[hybrid DFT (HSE06)] tetragonal strontium aluminum niobate (P4/mmm), [001] axis strained uniaxially by +2%: calculated smallest direct gap = 2.608 eV, energy relative to the unstrained cell = 3.096 meV/atom, uniaxial stress, positive in tension = 4.236 GPa
[hybrid DFT (HSE06)] Mg2V2O7 (P-1), -0.5% uniaxial strain along [010]: calculated smallest direct gap = 4.566 eV, hole mass (harmonic mean over directions) = 2.834 m_e, energy relative to the unstrained cell = 0.157 meV/atom, uniaxial stress, positive in tension = -0.367 GPa
[LAK] NaGaCr2O8 (C2/m), +3.6% biaxial strain in the (100) plane, other dimensions held: calculated smallest direct gap = 2.615 eV
[BLYP] monoclinic Ag2AlInS2Te2 (C2): calculated smallest direct gap = 0.737 eV
[revPBE0] CsK5P2 (P3m1): calculated smallest direct gap = 1.600 eV
[hybrid DFT (HSE06)] tetragonal BaGe2As2 (P42mc), +1.5% shear deformation between [001] and [100]: calculated smallest direct gap = 0.964 eV, energy relative to the unstrained cell = 0.601 meV/atom, shear stress = 0.483 GPa
[DFT (r2SCAN)] smithsonite (zinc carbonate) (R-3c): calculated smallest direct gap = 5.354 eV
[M06-SX] Al6NP4As (P3m1), at 8 GPa: calculated smallest direct gap = 1.230 eV, median energy of the optical transitions = 6.143 eV
[evGW@r2SCAN] gamma-lead tetragermanate: calculated smallest direct gap = 6.119 eV
[HSE12s] trigonal AgLi2AcBi2 (P-3m1), lattice parameters set to NaLi2AcBi2 values: calculated smallest direct gap = 0.704 eV
[DFT (PBEsol)] tetragonal LiAgCrO4 (I-4): calculated smallest direct gap = 1.641 eV
[PBE0-1/3] orthorhombic Cd3Hg2Se4Te (Imm2): calculated smallest direct gap = 1.738 eV
[MN15] tetragonal SnSi3 (P-4m2): calculated smallest direct gap = 1.826 eV
[PBE0] monoclinic In2Ga2Te3S3 (Cm): calculated smallest direct gap = 1.597 eV
[hybrid DFT (HSE06)] Ag5InF8 (C2/m): calculated smallest direct gap = 2.312 eV
[GW (G0W0@r2SCAN)] Y4GaScN6 (C2/m): calculated smallest direct gap = 2.115 eV